First-principles data

elementary step CCCCC* + * → CCC* + C2* on Rh(111) by rev-vdW-DF2 (remark: this method missed its lab check) => activation barrier from the adsorbed reactant 1.51 eV